Relaxed structures from a DFT study of interstitial Zn at the Ga core of the 30° Shockley partial in GaSb (F-43m)

They can include metastable forms and reference structures, such as a clean host or a free molecule. Learned potentials proposed many of the starting structures, and made any amorphous part.

The defect in the perfect supercell (Ga288Sb288Zn), relaxed in r2SCAN:
577
Lattice="22.5373 -21.2484 0 22.5373 21.2484 0 0 0 17.3492" pbc="T T T"
Sb 22.538 -18.591 0
Ga 25.043 -17.707 0.001
Sb 25.04 -15.052 0.001
Sb 17.528 -15.047 0
Ga 20.033 -14.162 0
Ga 27.544 -14.167 0.001
Sb 12.521 -11.507 -0.001
Sb 20.032 -11.507 0
Sb 27.543 -11.512 0.002
Ga 15.024 -10.622 -0.001
Ga 22.536 -10.624 0.001
Ga 30.047 -10.627 0.002
Sb 15.025 -7.966 0
Sb 22.535 -7.969 0.001
Sb 30.041 -7.97 0.004
Ga 10.018 -7.082 -0.001
Ga 17.528 -7.081 0
Ga 25.038 -7.083 0.001
Ga 32.541 -7.083 0.009
Sb 10.019 -4.427 -0.001
Sb 17.527 -4.426 0
Sb 25.035 -4.428 0.002
Sb 32.522 -4.427 0.016
Sb 40.082 -4.427 0.018
Ga 5.021 -3.541 0.004
Ga 12.522 -3.542 0
Ga 20.03 -3.542 0
Ga 27.537 -3.541 0.004
Sb 5.012 -0.886 0.001
Sb 12.521 -0.887 0.001
Sb 20.033 -0.887 0.001
Sb 27.543 -0.886 0.002
Sb 35.047 -0.856 0.015
Sb 42.574 -0.883 0
Ga 0.004 0.002 0
Ga 7.515 -0.001 0.001
Ga 15.025 -0.002 0.001
Ga 22.536 -0.001 0.001
Ga 30.046 0.001 0.003
Ga 37.558 0.013 0.008
Sb 7.514 2.655 0.001
Sb 15.026 2.653 0.002
Sb 22.537 2.655 0.001
Sb 30.048 2.657 0.001
Sb 37.559 2.666 0.002
Ga 10.018 3.539 0.001
Ga 17.532 3.53 0.005
Ga 25.041 3.541 0
Ga 32.549 3.549 0.002
Ga 40.066 3.546 -0.001
Sb 10.017 6.195 0.002
Sb 17.536 6.182 0.009
Sb 25.042 6.196 0
Sb 32.552 6.203 0
Ga 12.521 7.079 0.002
Ga 20.037 7.076 0.003
Ga 27.546 7.082 0
Ga 35.056 7.087 -0.001
Sb 12.521 9.735 0.003
Sb 20.037 9.732 0.005
Sb 27.547 9.738 -0.001
Ga 15.029 10.611 0.007
Ga 22.54 10.623 0.001
Sb 15.031 13.267 0.018
Sb 22.546 13.28 0.004
Sb 30.051 13.281 -0.001
Ga 17.532 14.165 0.004
Ga 25.05 14.165 0.002
Sb 25.059 16.82 0.008
Ga 20.048 17.71 0.004
Ga 35.008 -3.506 0.07
Ga 21.285 -17.705 2.168
Sb 28.797 -15.052 2.17
Sb 21.284 -15.05 2.169
Ga 16.276 -14.162 2.168
Ga 23.788 -14.166 2.169
Sb 16.276 -11.507 2.168
Sb 23.787 -11.51 2.17
Sb 31.3 -11.512 2.17
Ga 11.269 -10.622 2.167
Ga 18.78 -10.622 2.169
Ga 26.291 -10.625 2.17
Sb 11.27 -7.967 2.167
Sb 18.779 -7.967 2.169
Sb 26.287 -7.97 2.171
Sb 33.803 -7.969 2.171
Ga 13.773 -7.082 2.168
Ga 21.283 -7.083 2.169
Ga 28.79 -7.084 2.172
Ga 36.307 -7.083 2.176
Sb 6.27 -4.428 2.171
Sb 13.774 -4.427 2.168
Sb 21.279 -4.428 2.168
Sb 28.779 -4.428 2.176
Sb 36.31 -4.427 2.185
Ga 8.772 -3.542 2.17
Ga 16.277 -3.541 2.169
Ga 23.781 -3.541 2.168
Ga 31.279 -3.539 2.182
Ga 38.813 -3.537 2.175
Sb 1.255 -0.885 2.169
Sb 8.767 -0.886 2.169
Sb 16.277 -0.887 2.17
Sb 23.787 -0.886 2.169
Sb 31.297 -0.883 2.172
Sb 38.814 -0.882 2.17
Ga 3.759 0 2.168
Ga 11.27 -0.001 2.17
Ga 18.782 -0.006 2.171
Ga 26.29 0.001 2.169
Ga 33.795 0.021 2.18
Ga 41.319 0.003 2.168
Sb 18.785 2.648 2.173
Sb 3.758 2.656 2.169
Sb 11.27 2.654 2.17
Sb 26.292 2.656 2.169
Sb 33.799 2.673 2.175
Sb 41.318 2.659 2.168
Ga 6.262 3.541 2.169
Ga 13.774 3.539 2.17
Ga 21.287 3.538 2.17
Ga 28.795 3.542 2.169
Ga 36.307 3.55 2.171
Sb 13.774 6.195 2.17
Sb 21.288 6.193 2.171
Sb 28.797 6.198 2.168
Sb 36.308 6.204 2.169
Ga 8.764 7.081 2.17
Ga 16.28 7.075 2.172
Ga 23.791 7.081 2.17
Ga 31.298 7.09 2.166
Sb 16.282 9.73 2.174
Sb 23.792 9.737 2.169
Sb 31.301 9.744 2.167
Ga 11.267 10.622 2.17
Ga 18.784 10.622 2.171
Ga 26.296 10.623 2.169
Sb 18.785 13.278 2.171
Sb 26.299 13.278 2.17
Ga 21.289 14.166 2.17
Ga 28.802 14.166 2.169
Sb 21.295 16.822 2.172
Ga 23.799 17.708 2.171
Sb 22.538 -18.591 4.337
Ga 25.042 -17.707 4.337
Sb 25.041 -15.051 4.338
Sb 17.527 -15.048 4.337
Ga 20.032 -14.164 4.337
Ga 27.545 -14.167 4.338
Sb 12.52 -11.505 4.337
Sb 20.031 -11.508 4.337
Sb 27.544 -11.511 4.338
Ga 15.024 -10.621 4.337
Ga 22.535 -10.624 4.338
Ga 30.048 -10.626 4.338
Sb 15.025 -7.966 4.337
Sb 22.532 -7.969 4.338
Sb 30.046 -7.97 4.339
Ga 10.02 -7.083 4.337
Ga 17.528 -7.081 4.338
Ga 25.035 -7.084 4.338
Ga 32.549 -7.083 4.339
Sb 10.024 -4.428 4.337
Sb 17.528 -4.426 4.338
Sb 25.025 -4.428 4.339
Sb 32.547 -4.426 4.339
Sb 40.068 -4.427 4.338
Ga 5.016 -3.541 4.337
Ga 12.525 -3.542 4.338
Ga 20.031 -3.544 4.339
Ga 27.524 -3.541 4.339
Ga 35.051 -3.537 4.339
Sb 5.011 -0.886 4.337
Sb 12.523 -0.887 4.338
Sb 20.034 -0.89 4.338
Sb 27.54 -0.885 4.338
Sb 35.054 -0.88 4.338
Sb 42.572 -0.884 4.336
Ga 0.002 0.001 4.337
Ga 7.515 -0.001 4.337
Ga 15.026 -0.001 4.338
Ga 22.537 -0.002 4.339
Ga 30.043 0.003 4.338
Ga 37.559 0.004 4.337
Sb 7.514 2.655 4.338
Sb 15.026 2.654 4.338
Sb 22.538 2.653 4.338
Sb 30.046 2.659 4.338
Sb 37.56 2.66 4.337
Ga 10.018 3.54 4.338
Ga 17.531 3.536 4.338
Ga 25.041 3.541 4.338
Ga 40.065 3.544 4.336
Ga 32.544 3.561 4.338
Sb 10.017 6.195 4.338
Sb 17.533 6.191 4.339
Sb 25.043 6.196 4.338
Sb 32.549 6.212 4.337
Ga 12.521 7.081 4.338
Ga 20.036 7.08 4.338
Ga 27.546 7.082 4.338
Ga 35.056 7.089 4.337
Sb 12.521 9.737 4.338
Sb 20.037 9.736 4.338
Sb 27.548 9.737 4.337
Ga 15.026 10.621 4.339
Ga 22.541 10.623 4.338
Ga 30.05 10.626 4.337
Sb 15.027 13.279 4.338
Sb 22.542 13.279 4.337
Sb 30.053 13.28 4.337
Ga 17.531 14.165 4.338
Ga 25.046 14.165 4.337
Sb 25.05 16.82 4.337
Ga 20.036 17.708 4.337
Ga 21.285 -17.705 6.505
Sb 28.797 -15.052 6.506
Sb 21.284 -15.05 6.505
Ga 16.276 -14.162 6.505
Ga 23.788 -14.166 6.506
Sb 16.276 -11.507 6.505
Sb 23.787 -11.51 6.506
Sb 31.3 -11.512 6.507
Ga 11.268 -10.622 6.506
Ga 18.78 -10.622 6.506
Ga 26.291 -10.626 6.506
Sb 11.27 -7.968 6.506
Sb 18.779 -7.967 6.507
Sb 26.287 -7.97 6.506
Sb 33.803 -7.97 6.506
Ga 13.773 -7.082 6.506
Ga 21.283 -7.083 6.508
Ga 28.789 -7.084 6.504
Ga 36.307 -7.083 6.5
Sb 6.27 -4.428 6.502
Sb 13.774 -4.427 6.507
Sb 21.28 -4.428 6.509
Sb 28.778 -4.428 6.501
Sb 36.309 -4.427 6.491
Ga 8.772 -3.542 6.504
Ga 16.277 -3.542 6.507
Ga 23.781 -3.542 6.509
Ga 31.278 -3.54 6.496
Ga 38.813 -3.538 6.499
Sb 1.255 -0.885 6.505
Sb 8.767 -0.887 6.506
Sb 16.277 -0.887 6.507
Sb 23.787 -0.886 6.508
Sb 31.296 -0.883 6.505
Sb 38.814 -0.882 6.504
Ga 3.759 0 6.505
Ga 11.27 -0.002 6.506
Ga 18.782 -0.006 6.506
Ga 26.29 0.001 6.508
Ga 33.794 0.021 6.495
Ga 41.319 0.003 6.504
Sb 18.785 2.647 6.504
Sb 3.757 2.656 6.505
Sb 11.27 2.654 6.507
Sb 26.292 2.656 6.507
Sb 33.799 2.673 6.499
Sb 41.318 2.659 6.505
Ga 6.261 3.54 6.506
Ga 13.774 3.539 6.507
Ga 21.286 3.538 6.506
Ga 28.795 3.542 6.507
Ga 36.307 3.549 6.503
Sb 13.774 6.194 6.506
Sb 21.288 6.193 6.505
Sb 28.797 6.198 6.507
Sb 36.308 6.203 6.504
Ga 8.764 7.081 6.506
Ga 16.279 7.075 6.505
Ga 23.791 7.081 6.506
Ga 31.298 7.09 6.507
Sb 16.282 9.731 6.504
Sb 23.793 9.737 6.506
Sb 31.301 9.743 6.506
Ga 11.267 10.622 6.506
Ga 18.784 10.621 6.505
Ga 26.296 10.623 6.505
Sb 18.785 13.278 6.505
Sb 26.299 13.278 6.504
Ga 21.289 14.165 6.504
Ga 28.802 14.165 6.504
Sb 21.295 16.821 6.502
Ga 23.798 17.708 6.503
Ga 35.007 -3.506 8.607
Sb 22.538 -18.591 8.673
Ga 25.042 -17.707 8.674
Sb 25.04 -15.052 8.674
Sb 17.528 -15.048 8.673
Ga 20.032 -14.163 8.674
Ga 27.544 -14.168 8.675
Sb 12.52 -11.508 8.674
Sb 20.032 -11.508 8.674
Sb 27.543 -11.512 8.675
Ga 15.024 -10.622 8.674
Ga 22.536 -10.624 8.675
Ga 30.047 -10.627 8.675
Sb 15.025 -7.967 8.675
Sb 22.535 -7.969 8.676
Sb 30.04 -7.97 8.673
Ga 10.018 -7.083 8.674
Ga 17.528 -7.082 8.675
Ga 25.038 -7.084 8.676
Ga 32.541 -7.084 8.669
Sb 10.019 -4.428 8.674
Sb 17.527 -4.426 8.676
Sb 25.034 -4.428 8.675
Sb 32.522 -4.427 8.662
Sb 40.081 -4.427 8.656
Ga 5.021 -3.541 8.669
Ga 12.522 -3.543 8.675
Ga 20.03 -3.542 8.677
Ga 27.536 -3.541 8.674
Sb 5.012 -0.886 8.673
Sb 12.521 -0.888 8.675
Sb 20.033 -0.887 8.676
Sb 27.542 -0.886 8.675
Sb 35.046 -0.856 8.66
Sb 42.573 -0.883 8.672
Ga 0.003 0.002 8.673
Ga 7.515 -0.001 8.674
Ga 15.025 -0.003 8.675
Ga 22.536 -0.001 8.677
Ga 30.046 0.001 8.674
Ga 37.557 0.012 8.666
Sb 7.514 2.655 8.674
Sb 15.026 2.652 8.675
Sb 22.537 2.654 8.676
Sb 30.048 2.657 8.675
Sb 37.559 2.665 8.672
Ga 10.017 3.539 8.675
Ga 17.532 3.529 8.671
Ga 25.04 3.541 8.676
Ga 32.549 3.549 8.673
Ga 40.066 3.545 8.673
Sb 10.016 6.194 8.675
Sb 17.535 6.182 8.668
Sb 25.042 6.196 8.676
Sb 32.552 6.203 8.674
Ga 12.521 7.078 8.675
Ga 20.036 7.076 8.673
Ga 27.545 7.082 8.676
Ga 35.056 7.086 8.674
Sb 12.52 9.734 8.674
Sb 20.037 9.731 8.671
Sb 27.547 9.738 8.675
Ga 15.028 10.61 8.671
Ga 22.54 10.622 8.674
Ga 30.049 10.626 8.675
Sb 15.031 13.266 8.658
Sb 22.546 13.279 8.67
Sb 30.051 13.281 8.674
Ga 17.532 14.163 8.673
Ga 25.049 14.165 8.672
Sb 25.058 16.82 8.666
Ga 20.048 17.71 8.669
Ga 21.289 -17.7 10.842
Sb 28.795 -15.054 10.844
Sb 21.286 -15.046 10.842
Ga 16.276 -14.163 10.842
Ga 23.79 -14.164 10.843
Sb 16.276 -11.507 10.843
Sb 23.788 -11.509 10.844
Sb 31.296 -11.517 10.845
Ga 11.268 -10.623 10.842
Ga 18.78 -10.622 10.843
Ga 26.292 -10.625 10.844
Sb 11.269 -7.968 10.843
Sb 18.78 -7.967 10.844
Sb 26.289 -7.97 10.844
Sb 33.784 -7.981 10.839
Ga 13.773 -7.082 10.843
Ga 21.284 -7.083 10.845
Ga 28.793 -7.084 10.844
Ga 36.291 -7.106 10.814
Sb 6.264 -4.427 10.842
Sb 13.773 -4.427 10.844
Sb 21.283 -4.428 10.845
Sb 28.787 -4.429 10.841
Sb 36.277 -4.401 10.79
Ga 8.767 -3.542 10.843
Ga 16.276 -3.541 10.845
Ga 23.786 -3.542 10.845
Ga 31.286 -3.54 10.838
Ga 38.835 -3.515 10.815
Sb 1.257 -0.884 10.841
Sb 8.765 -0.887 10.843
Sb 16.277 -0.886 10.844
Sb 23.788 -0.887 10.845
Sb 31.298 -0.884 10.843
Sb 38.818 -0.86 10.837
Ga 3.76 0 10.841
Ga 11.269 -0.003 10.843
Ga 18.781 -0.003 10.845
Ga 26.292 -0.001 10.845
Ga 33.797 0.013 10.837
Ga 41.328 0.012 10.841
Sb 3.757 2.656 10.842
Sb 11.268 2.652 10.844
Sb 18.782 2.652 10.844
Sb 26.293 2.655 10.844
Sb 33.803 2.666 10.84
Sb 41.322 2.665 10.843
Ga 6.261 3.539 10.842
Ga 13.772 3.536 10.843
Ga 21.285 3.539 10.845
Ga 28.796 3.541 10.844
Ga 36.308 3.546 10.843
Sb 13.772 6.191 10.844
Sb 21.286 6.195 10.844
Sb 28.797 6.197 10.844
Sb 36.309 6.201 10.843
Ga 8.761 7.076 10.843
Ga 16.283 7.059 10.835
Ga 23.79 7.081 10.844
Ga 31.3 7.085 10.843
Sb 16.288 9.709 10.829
Sb 23.791 9.737 10.843
Sb 31.302 9.74 10.843
Ga 11.263 10.61 10.842
Ga 18.787 10.612 10.839
Ga 26.295 10.623 10.843
Sb 18.798 13.269 10.831
Sb 26.297 13.279 10.842
Ga 21.299 14.165 10.838
Ga 28.8 14.166 10.842
Sb 21.317 16.822 10.826
Ga 23.814 17.709 10.833
Sb 22.547 -18.577 13.011
Ga 25.049 -17.698 13.012
Sb 17.529 -15.047 13.011
Sb 25.044 -15.045 13.012
Ga 20.033 -14.163 13.011
Ga 27.547 -14.164 13.013
Sb 12.52 -11.507 13.011
Sb 20.032 -11.507 13.012
Sb 27.544 -11.509 13.013
Ga 15.024 -10.622 13.011
Ga 22.537 -10.624 13.013
Ga 30.048 -10.625 13.013
Sb 15.024 -7.967 13.012
Sb 22.535 -7.969 13.013
Sb 30.045 -7.969 13.013
Ga 10.018 -7.082 13.011
Ga 17.528 -7.082 13.012
Ga 25.039 -7.083 13.013
Ga 32.548 -7.084 13.014
Zn 37.57 -5.317 13.014
Sb 10.019 -4.427 13.011
Sb 17.528 -4.426 13.013
Sb 25.037 -4.428 13.013
Sb 32.526 -4.427 13.013
Sb 40.142 -4.401 13.013
Ga 5.013 -3.543 13.011
Ga 12.521 -3.541 13.012
Ga 20.032 -3.543 13.013
Ga 27.541 -3.542 13.013
Ga 35.019 -3.514 13.013
Sb 5.008 -0.888 13.011
Sb 12.521 -0.886 13.013
Sb 20.033 -0.887 13.013
Sb 27.543 -0.886 13.013
Sb 35.048 -0.859 13.012
Sb 42.591 -0.856 13.011
Ga 0.018 0.019 13.011
Ga 7.511 -0.005 13.012
Ga 15.025 -0.001 13.013
Ga 22.537 -0.002 13.013
Ga 30.046 0.001 13.013
Ga 37.56 0.007 13.012
Sb 7.508 2.648 13.012
Sb 15.025 2.654 13.013
Sb 22.537 2.654 13.013
Sb 30.048 2.656 13.013
Sb 37.561 2.662 13.012
Ga 10.011 3.53 13.013
Ga 17.53 3.536 13.013
Ga 25.041 3.54 13.013
Ga 32.551 3.545 13.012
Ga 40.066 3.546 13.011
Sb 10.006 6.182 13.013
Sb 17.531 6.191 13.013
Sb 25.042 6.196 13.013
Sb 32.552 6.2 13.012
Ga 12.509 7.059 13.013
Ga 20.034 7.079 13.013
Ga 27.546 7.082 13.012
Ga 35.056 7.086 13.011
Sb 12.501 9.709 13.013
Sb 20.036 9.735 13.012
Sb 27.547 9.738 13.012
Ga 15.025 10.52 13.014
Ga 22.54 10.622 13.012
Ga 30.05 10.625 13.011
Sb 15.024 13.201 13.011
Sb 22.543 13.278 13.011
Sb 30.051 13.281 13.011
Ga 17.563 14.139 13.014
Ga 25.046 14.165 13.011
Sb 25.048 16.82 13.011
Ga 20.132 17.743 13.011
Ga 21.29 -17.7 15.181
Sb 28.795 -15.055 15.182
Sb 21.286 -15.046 15.181
Ga 16.276 -14.162 15.18
Ga 23.791 -14.163 15.181
Sb 16.276 -11.507 15.18
Sb 23.788 -11.509 15.182
Sb 31.296 -11.517 15.181
Ga 11.268 -10.622 15.18
Ga 18.78 -10.622 15.181
Ga 26.292 -10.625 15.182
Sb 11.269 -7.967 15.18
Sb 18.78 -7.967 15.181
Sb 26.29 -7.969 15.182
Sb 33.784 -7.981 15.189
Ga 13.773 -7.082 15.18
Ga 21.284 -7.083 15.181
Ga 28.793 -7.084 15.182
Ga 36.292 -7.109 15.208
Sb 6.265 -4.427 15.18
Sb 13.773 -4.426 15.181
Sb 21.283 -4.428 15.182
Sb 28.787 -4.428 15.185
Sb 36.276 -4.403 15.236
Ga 8.768 -3.542 15.18
Ga 16.276 -3.541 15.181
Ga 23.786 -3.542 15.182
Ga 31.286 -3.539 15.188
Ga 38.832 -3.514 15.21
Sb 1.257 -0.884 15.181
Sb 8.765 -0.887 15.181
Sb 16.277 -0.886 15.181
Sb 23.788 -0.887 15.182
Sb 31.298 -0.883 15.183
Sb 38.818 -0.86 15.187
Ga 3.76 0 15.181
Ga 11.269 -0.002 15.182
Ga 18.781 -0.002 15.181
Ga 26.292 -0.001 15.182
Ga 33.798 0.013 15.188
Ga 41.328 0.012 15.181
Sb 3.757 2.656 15.181
Sb 11.268 2.652 15.182
Sb 18.782 2.652 15.182
Sb 26.293 2.655 15.182
Sb 33.803 2.666 15.184
Sb 41.322 2.666 15.179
Ga 6.261 3.538 15.182
Ga 13.772 3.537 15.182
Ga 21.285 3.539 15.181
Ga 28.796 3.541 15.181
Ga 36.308 3.547 15.181
Sb 13.773 6.191 15.183
Sb 21.287 6.195 15.181
Sb 28.798 6.197 15.181
Sb 36.309 6.202 15.18
Ga 8.761 7.076 15.182
Ga 16.283 7.059 15.191
Ga 23.79 7.082 15.181
Ga 31.3 7.086 15.18
Sb 16.288 9.709 15.198
Sb 23.791 9.737 15.181
Sb 31.302 9.741 15.179
Ga 11.262 10.611 15.183
Ga 18.787 10.612 15.186
Ga 26.295 10.623 15.18
Sb 18.799 13.268 15.197
Sb 26.297 13.279 15.18
Ga 21.3 14.166 15.184
Ga 28.8 14.166 15.179
Sb 21.317 16.822 15.195
Ga 23.814 17.709 15.19
Ga 30.049 10.627 17.347
